1. tetragonal SnPbGe₂ in P-4m2: r2SCAN+SOC (remark: doubtful) DOS within ~0.2 eV of EF 0.091 states/eV per atom